Simulation summary

nickel chromium sulfide (Ni2CrS4) (I-42m, no. 121)
functional: DFT-LDA
remark: doubtful: it includes the strain energy of another functional's geometry
formation energy: -0.63 eV/atom

NbVPd10 intermetallic (C2/m, no. 12)
functional: PET-OMat-S (machine-learned potential)
formation energy: -0.29 eV/atom

NaCd2AlTe4 (I-42m)
functional: DFT (r2SCAN)
formation energy: -0.68 eV/atom

Pb6Ge4Se4TeS5 (Pm)
functional: DFT (PBEsol)
formation energy: -0.39 eV/atom

Y3Ag2Al7 (R-3m)
functional: PET-MAD-S 1.6 (machine-learned potential)
formation energy: -0.50 eV/atom

C3I3N3 (R-3c, no. 167)
functional: HSE06+D3(BJ)
formation energy: 0.19 eV/atom
experiment: CNI (R3m): formation enthalpy 39.71 kcal/mol (298 K)

platinum nickel germanide (PtNi2Ge) (I-4m2, no. 119)
functional: DFT (r2SCAN)
formation energy: -0.24 eV/atom

yttrium chromium silicide (Y2Cr2Si3) (C2/m, no. 12)
functional: AM05
remark: doubtful: it includes the strain energy of another functional's geometry
formation energy: -0.28 eV/atom

HfTa3SiC2 (Cmcm, no. 63)
functional: r²SCAN+SOC
remark: doubtful: it includes the strain energy of another functional's geometry
formation energy: -0.72 eV/atom

BeCu2SiTeSe3 (P1, no. 1)
functional: DFT (r2SCAN)
remark: doubtful: it includes the strain energy of another functional's geometry
formation energy: -0.42 eV/atom

ordered AsSbS0.5Te2.5, two-dimensional crystal
functional: SevenNet-0 (machine-learned potential)
formation energy: -0.12 eV/atom

Ti8Ru3Ag intermetallic (P4/mmm, no. 123)
functional: DFT (r2SCAN)
formation energy: -0.43 eV/atom

Hf3TaSn2 intermetallic (P-3m1, no. 164)
functional: WC
remark: doubtful: it includes the strain energy of another functional's geometry
formation energy: -0.27 eV/atom

ZnAl2GeO6 (P-3m1)
functional: rev-vdW-DF2
formation energy: -2.31 eV/atom

Sc4Li3Zn intermetallic (P4/mmm, no. 123)
functional: DFT (r2SCAN)
formation energy: 0.06 eV/atom

zinc lead phosphide (ZnPbP2) (Aem2, no. 39)
functional: DFT (r2SCAN)
formation energy: -0.06 eV/atom

Sc5Bi4S (I4/mmm)
functional: PET-OMat-S (machine-learned potential)
formation energy: -0.82 eV/atom

tungsten titanium telluride (W2TiTe6) (P-6m2, no. 187)
functional: DFT (PBEsol)
remark: doubtful: it includes the strain energy of another functional's geometry
formation energy: -0.16 eV/atom

La3Ru2NiSn3 intermetallic (P-62m, no. 189)
functional: DFT (PBEsol)
formation energy: -0.56 eV/atom

NbRh4Al (F-43m)
functional: hybrid DFT (HSE06)
formation energy: -0.35 eV/atom

rhombohedral BaBiO3 (R-3, no. 148)
functional: MACE-MPA-0 (machine-learned potential)
formation energy: -1.98 eV/atom

tantalum cobalt boride (TaCo2B4) (Immm, no. 71)
functional: DFT (PBEsol)
formation energy: -0.59 eV/atom

Zr2VS4Se2 (P3m1)
functional: HSE06+D3(BJ)
remark: doubtful: it includes the strain energy of another functional's geometry
formation energy: -1.32 eV/atom

MgS (P42/mnm)
functional: r²SCAN+D3(BJ)
remark: doubtful: it includes the strain energy of another functional's geometry
formation energy: -1.69 eV/atom
experiment: MgS (niningerite, Fm-3m): formation enthalpy -348 kJ/mol, or -1.8 eV/atom (298.15 K)

Ba5CuZn4 intermetallic (P4/mmm, no. 123)
functional: DFT (r2SCAN)
formation energy: -0.10 eV/atom

Cu2InMnSe4 (I-42m)
functional: DFT (PBEsol)
formation energy: -0.31 eV/atom

Mn2AlIn (P4/mmm)
functional: hybrid DFT (HSE06)
formation energy: -0.02 eV/atom

RbAlSbH (P63mc, no. 186)
functional: DFT (r2SCAN)
formation energy: -0.46 eV/atom

Cs2N2F (C2/m, no. 12)
functional: MS1
formation energy: -1.13 eV/atom

Fe5Pt2 intermetallic (C2/m, no. 12)
functional: DFT (PBEsol)
formation energy: -0.05 eV/atom

cadmium copper oxide (CdCu3O4) (R-3m, no. 166)
functional: DFT (r2SCAN)
formation energy: -0.70 eV/atom

silver manganese gallium selenide (Ag2MnGaSe4) (Aem2, no. 39)
functional: SevenNet-0 (machine-learned potential)
formation energy: -0.35 eV/atom